formula & space group & system & theory & remark & electron affinity [eV] \\
\hline
lithium indium diselenide (LiInSe2) & R-3m & (10-10)-oriented surface, 6.7 Å thick film & HSE06 hybrid DFT & - & 4.22 \\
BiGeTe3 & P-31m & nanosheet, number of layers: 1 & DFT-LDA & - & 4.51 \\
Cd3Mg2Se3Te2(11-20) & R3m & 8.8 Å thick film & HSE06 hybrid DFT & - & 3.69 \\
AsO3Sb & P21/c & nanosheet, layer count 3 & rVV10 & - & 2.59 \\
S3SnZr(010) & Pnma & 3.7 Å thick film & HISS & - & 3.85 \\
As2GaIn4Sb3(100) & Imm2 & 4.4 Å thick film & HSE06 hybrid DFT & - & 3.69 \\
PtS6SnTi & R3 & nanosheet, layer count 4 & r²SCAN+rVV10 & doubtful: the cells may differ in a second way, such as a distortion that only some of them made, so their differences needn't come from the stated change & 5.70 \\
BGa4NP4(010) & Cm & 5.4 Å thick film & DFT (PBEsol) & - & 5.06 \\
strontium arsenide (Sr3As2) & P-3m1 & (0001)-oriented surface, 20.2 Å thick film & DFT (PBEsol) & - & 2.08 \\
GaInSSe(100) & Pmn21 & 5.8 Å thick film & HSE06 hybrid DFT & - & 4.81 \\
CdPbSnTe3(010) & Imm2 & 12.6 Å thick film & BEEF-vdW & - & 4.37 \\
GaInS2Se & Cmc21 & nanosheet, layer count 2 & r²SCAN+D3(BJ)-ATM & - & 4.53 \\